| Formula | System | Functional | Remark | Ea,des of the gaseous product at 250 °C (Arrhenius) [eV] | log10 k in s⁻¹ for the product desorption step at 250 °C |
|---|---|---|---|---|---|
| amorphous SiO2 with 4.1 OH per nm² | reaction O-H* + MoOCl4 → O-MoOCl3* + HCl, 1.45 nm² cell, gas at 10 Pa | transition-state theory on optB88-vdW//r2SCAN+rVV10 | not checked against measurements; one patch of a glass that a learned potential made; the slab has a lower form | 0.40 | 12.1 |